α-cristobalite SiO₂(101) with a single-silanol density of 4.9 nm⁻², band of the O-H stretch of hydrogen-bonded OH bonded to Ge (mixed with the O-H stretch of hydrogen-bonded OH bonded to Si; the lower in wavenumber of 2 such; one mode per cell) at the reacting site before the step Ge-O-H* + Hf(NMe2)4 → Ge-O-Hf(NMe2)3* + HNMe2 (earlier: GeCl4 binds at O-H and loses Cl as HCl, then H2O replaces the grafted group's Cl with OH, releasing HCl (three times)), lateral cell size 1.6 nm² by rev-vdW-DF2 (remark: such values missed their lab check in r2SCAN+rVV10) -> harmonic frequency 3201 1/cm